According to r²SCAN+rVV10, polar orthorhombic (Pca21) ZrO2 with In on 6.25% of the cation sites and compensating vacancies on 1.56% of the O sites (stress-free, one quasi-random Zr30In2O63 cell) has a volume per cation site of 34.05 Å³ and a mean polar displacement of the anions from their fluorite sites of 0.267 Å.

According to r²SCAN+rVV10, Al-doped wurtzite Ga$_{0.75}$Sc$_{0.25}$N with Al on 8.33% of cation sites (zero stress, single Ga$_{32}$Sc$_{12}$Al$_4$N$_{48}$ SQS, lowest-energy unconstrained switching path found, 48 f.u. reversed) has a volume per cation site (at the transition state) of 24.27 Å³, a c/a ratio (at the transition state) of 1.592 and a theoretical band gap (at the transition state) of 2.60 eV.

At the r²SCAN+rVV10 level, Mg-doped wurtzite ZnO with Mg on 66.7% of cation sites ((0001) film with ε$_{xx}$ = ε$_{yy}$ = 0% in the film plane, one Mg$_{32}$Zn$_{16}$O$_{48}$ SQS supercell, all dipoles reversed together via the layered hexagonal structure) shows a volume per cation site (at the transition state) of 20.63 Å³, a c/a ratio (at the transition state) of 1.378 and a theoretical band gap (at the transition state) of 3.11 eV.

According to r²SCAN+rVV10, polar orthorhombic (Pca21) Hf$_{0.5}$Zr$_{0.5}$O$_2$ ((111)-oriented film at 0% epitaxial strain, biaxial, one Hf$_{16}$Zr$_{16}$O$_{64}$ special quasirandom structure, uniform switching in which polar layers become spacers and vice versa) (remark: another path to the same state is lower) has a volume per cation site (at the transition state) of 35.00 Å³ and a theoretical band gap (at the transition state) of 5.00 eV.

According to r²SCAN+rVV10, wurtzite GaN with Er on 25% of the cation sites (stress-free, one quasi-random Ga36Er12N48 cell, uniform polarization reversal through the layered hexagonal structure) (remark: 4f levels left out) has a volume per cation site (at the transition state) of 24.70 Å³, a c/a ratio (at the transition state) of 1.366 and a theoretical band gap (at the transition state) of 1.49 eV.

At the r²SCAN+rVV10 level, polar orthorhombic Hf$_{0.5}$Zr$_{0.5}$O$_2$ (space group Pca2_1) with 12.5% of the cations replaced by Nb and 6.25% of the anions replaced by N (no applied stress, one quasirandom Hf$_{14}$Zr$_{14}$Nb$_4$O$_{60}$N$_4$ supercell, single-domain homogeneous reversal by way of the T phase (P4_2/nmc)) (remark: the tetragonal structure is distorted) shows a volume per cation site (at the transition state) of 33.53 Å³ and a theoretical band gap (at the transition state) of 2.98 eV.

According to r²SCAN+rVV10, rock salt AlN with Be on 4.17% of the cation sites and O on 4.17% of the anion sites (stress-free, one quasi-random Al46Be2N46O2 cell) has a volume per cation site of 16.33 Å³.

According to r²SCAN+rVV10, HfO$_2$ in the tetragonal P42/nmc phase with 6.25% silicon substitution on the cation sublattice (lattice-matched to the polar phase's (111) plane under -2% biaxial strain, own minimum-energy orientation, cation disorder from a single Hf$_{30}$Si$_2$O$_{64}$ SQS) (remark: the tetragonal cell is distorted, and is tetragonal only on average) has a volume per cation site of 33.13 Å³ and a mean in-plane stress (positive if tensile) of 0.3 GPa.

According to r²SCAN+rVV10, GaN:Lu (41.7 cat%), layered hexagonal structure with the layers fixed flat (fully relaxed Ga$_{28}$Lu$_{20}$N$_{48}$ supercell, one special quasi-random structure) has a volume per cation site of 25.78 Å³ and a c/a ratio of 1.308.

At the r²SCAN+rVV10 level, polar orthorhombic (Pca21) HfO$_2$ ((101) film, in-plane biaxial strain -3%, best (lowest) unconstrained path found for reversing P in 32 f.u.) (remark: the saddle is unconfirmed) shows a volume per cation site (at the transition state) of 33.25 Å³ and a theoretical band gap (at the transition state) of 5.13 eV.

At the r²SCAN+rVV10 level, Ca and Hf co-doped wurtzite GaN (12.5% and 12.5% of cation sites, respectively) (zero pressure, single Ga$_{36}$Ca$_6$Hf$_6$N$_{48}$ SQS realization, uniform (no nucleation or domain walls) switching through the layered hexagonal structure) shows a volume per cation site (at the transition state) of 24.04 Å³, a c/a ratio (at the transition state) of 1.358 and a theoretical band gap (at the transition state) of 1.49 eV.

According to r²SCAN+rVV10, ZrO$_2$:Ca (Pca2₁, 3.12% cation-site substitution, 1.56% of O sites vacant for charge balance) ((111) epitaxial film, biaxial strain of +1%, alloy modelled by one Zr$_{31}$CaO$_{63}$ SQS, spatially uniform switching by oxygen transit through the metal planes, via Pbcm) has a volume per cation site (at the transition state) of 33.85 Å³ and a theoretical band gap (at the transition state) of 3.81 eV.

At the r²SCAN+rVV10 level, HfO$_2$ in the tetragonal P42/nmc structure with Ca replacing 6.25% of the cations, charge-balanced by vacancies on 3.12% of the O sites (lattice-matched to the polar phase's (111) plane under -2% biaxial strain, own minimum-energy orientation, cation disorder from a single Hf$_{30}$Ca$_2$O$_{62}$ SQS) (remark: the tetragonal cell is distorted, and is tetragonal only on average) shows a volume per cation site of 32.96 Å³ and a mean in-plane stress (positive if tensile) of -3.8 GPa.

At the r²SCAN+rVV10 level, polar orthorhombic (Pca21) ZrO$_2$ ((001) thin film, +2% biaxial misfit strain, collective polarization reversal with the roles of the polar and spacer layers interchanged) shows a volume per cation site (at the transition state) of 34.99 Å³ and a theoretical band gap (at the transition state) of 4.68 eV.

At the r²SCAN+rVV10 level, Zn and Si co-doped wurtzite Al$_{0.75}$Sc$_{0.25}$N (4.17% and 4.17% of cation sites, respectively) (fully relaxed Al$_{32}$Sc$_{12}$Si$_2$Zn$_2$N$_{48}$ supercell, one special quasi-random structure) shows a volume per cation site of 22.43 Å³, a c/a ratio of 1.555 and a mean internal parameter u of 0.3903.

At the r²SCAN+rVV10 level, HfO$_2$ (Pbcn, SG 60) with barium at 3.12% of cation sites, charge neutrality being kept by oxygen vacancies at 1.56% of oxygen sites (lattice-matched to the polar phase's (001) plane under -2% biaxial strain, own minimum-energy orientation, cation disorder from a single Hf$_{31}$BaO$_{63}$ SQS) shows a volume per cation site of 36.22 Å³ and a mean in-plane stress (positive if tensile) of -2.8 GPa.

At the r²SCAN+rVV10 level, planar-constrained hexagonal h-AlN with 25% of the cations replaced by Mg and 12.5% by Ta (lattice-matched in plane to wurtzite (0001), biaxially strained by +2%, one SQS supercell (Al$_{30}$Mg$_{12}$Ta$_6$N$_{48}$)) shows a volume per cation site of 20.39 Å³, a c/a ratio of 1.332 and a mean in-plane stress (positive if tensile) of -15.8 GPa.

According to r²SCAN+rVV10, tetragonal (P42/nmc) HfO2 with Sc on 3.12% of the cation sites and Nb on 3.12% of the cation sites (stress-free, one quasi-random Hf30ScNbO64 cell) has a volume per cation site of 32.93 Å³.

At the r²SCAN+rVV10 level, Hf$_{0.5}$Zr$_{0.5}$O$_2$ in the tetragonal P42/nmc structure with Ca replacing 6.25% of the cations, charge-balanced by vacancies on 3.12% of the O sites (lattice-matched to the polar phase's (111) plane under 0% biaxial strain, own minimum-energy orientation, cation disorder from a single Hf$_{15}$Zr$_{15}$Ca$_2$O$_{62}$ SQS) (remark: the tetragonal cell is distorted, and is tetragonal only on average) shows a volume per cation site of 33.66 Å³ and a mean in-plane stress (positive if tensile) of 1.1 GPa.

According to r²SCAN+rVV10, Hf$_{0.5}$Zr$_{0.5}$O$_2$:Mn (Pca2₁, 3.12% cation-site substitution, 1.56% of O sites vacant for charge balance) (fully relaxed Zr$_{16}$Hf$_{15}$MnO$_{63}$ supercell, one special quasi-random structure) has a volume per cation site of 33.53 Å³, a mean polar displacement of the anions from their fluorite sites of 0.276 Å and a net spin moment of the cell (from a start with parallel spins) of 5 μB.

At the r²SCAN+rVV10 level, polar orthorhombic (Pca21) HfO2 with Al on 12.5% of the cation sites and compensating vacancies on 3.12% of the O sites, with the dopants filling adjacent cation planes in turn, normal to the polar phase's c axis (stress-free, Hf28Al4O62 cell) shows a volume per cation site of 32.65 Å³ and a mean polar displacement of the anions from their fluorite sites of 0.210 Å.

At the r²SCAN+rVV10 level, polar orthorhombic (Pca21) HfO2 with uncompensated vacancies on 3.12% of the O sites (clamped to the polar phase's (111) plane at -2% biaxial strain, in its own lowest orientation, Hf32O62 cell) shows a volume per cation site of 32.13 Å³ and a mean in-plane stress (positive if tensile) of -8.9 GPa.

According to r²SCAN+rVV10, FE-phase HfO$_2$ (Pca21) with [Al] = 6.25% of cation sites, compensating [V_O] = 1.56% of O sites and the dopants filling consecutive cation c-planes one by one (polarization flipped uniformly in a stress-free Hf$_{30}$Al$_2$O$_{63}$ cell, polar layers and nonpolar spacers trading roles) (remark: another path to the same state is lower) has a volume per cation site (at the transition state) of 34.74 Å³ and a theoretical band gap (at the transition state) of 4.47 eV.

At the r²SCAN+rVV10 level, charge-compensated Al/Ti co-doped polar orthorhombic ZrO$_2$ (Pca2_1) with Al on 12.5% and Ti on 6.25% of cation sites and vacancies on 3.12% of O sites (zero external stress, one special quasi-random Zr$_{26}$Al$_4$Ti$_2$O$_{62}$ cell, domain-wall-free switching with interchange of the spacer and polar layers) shows a volume per cation site (at the transition state) of 33.08 Å³ and a theoretical band gap (at the transition state) of 3.44 eV.

According to r²SCAN+rVV10, charge-compensated Al/Y co-doped polar orthorhombic Hf$_{0.5}$Zr$_{0.5}$O$_2$ (Pca2_1) with Al on 6.25% and Y on 6.25% of cation sites and vacancies on 3.12% of O sites (fully relaxed Hf$_{14}$Zr$_{14}$Al$_2$Y$_2$O$_{62}$ supercell, one special quasi-random structure) has a volume per cation site of 33.44 Å³ and a mean polar displacement of the anions from their fluorite sites of 0.235 Å.

At the r²SCAN+rVV10 level, ZrO$_2$ in the tetragonal P42/nmc structure with Nd replacing 6.25% of the cations, charge-balanced by vacancies on 1.56% of the O sites (fully relaxed Zr$_{30}$Nd$_2$O$_{63}$ supercell, one special quasi-random structure) shows a volume per cation site of 34.03 Å³.

According to r²SCAN+rVV10, wurtzite Al0.67Sc0.33N with Mg on 8.33% of the cation sites and Ti on 8.33% of the cation sites (stress-free, one quasi-random Al24Sc16Ti4Mg4N48 cell, lowest unconstrained path found for polarization reversal in 48 formula units) has a volume per cation site (at the transition state) of 22.87 Å³, a c/a ratio (at the transition state) of 1.335 and a theoretical band gap (at the transition state) of 1.45 eV.

At the r²SCAN+rVV10 level, Ga$_{0.75}$Sc$_{0.25}$N:La (12.5 cat%), layered hexagonal structure with the layers fixed flat (fully relaxed Ga$_{30}$Sc$_{12}$La$_6$N$_{48}$ supercell, one special quasi-random structure) shows a volume per cation site of 25.54 Å³ and a c/a ratio of 1.345.

According to r²SCAN+rVV10, Y-substituted AlN in the rocksalt structure (Y cation-site fraction 25%) (fully relaxed Al$_{36}$Y$_{12}$N$_{48}$ supercell, one special quasi-random structure) has a volume per cation site of 20.35 Å³.

According to r²SCAN+rVV10, antipolar orthorhombic (Pbca) Hf0.5Zr0.5O2 with C on 6.25% of the cation sites (stress-free, one quasi-random Hf15Zr15C2O64 cell) has a volume per cation site of 33.33 Å³.

According to r²SCAN+rVV10, layered hexagonal (held flat) AlN with Ca on 8.33% of the cation sites and O on 8.33% of the anion sites (stress-free, one quasi-random Al44Ca4N44O4 cell) has a volume per cation site of 20.35 Å³ and a c/a ratio of 1.273.

According to r²SCAN+rVV10, Gd,Nb-codoped polar orthorhombic ZrO$_2$ (Pca2₁) with 3.12% Gd and 3.12% Nb on the cation sites (zero external stress, one special quasi-random Zr$_{30}$GdNbO$_{64}$ cell, domain-wall-free switching with interchange of the spacer and polar layers) (remark: the band's highest image may be no saddle; another path to the same state is lower; 4f levels left out) has a volume per cation site (at the transition state) of 36.68 Å³ and a theoretical band gap (at the transition state) of 4.09 eV.